First-principles data

CaLaCoGa (space group F-43m, cubic) was studied in PET-OMat-S (machine-learned potential) (remark: not the ground state), where its formation energy equals -0.1 eV/atom. CsRbK2MgAs2 (space group R3m, rhombohedral) was studied in hybrid DFT (HSE06), where its formation energy equals -0.5 eV/atom. Within hybrid DFT (HSE06), Y3Al (space group Pm-3m) (remark: doubtful: it includes the strain energy of another functional's geometry) is found to have a formation energy of -0.2 eV/atom. Within hybrid DFT (HSE06), AuZn2Ge (space group P63/mmc, hexagonal) is found to have a formation energy of 0.1 eV/atom.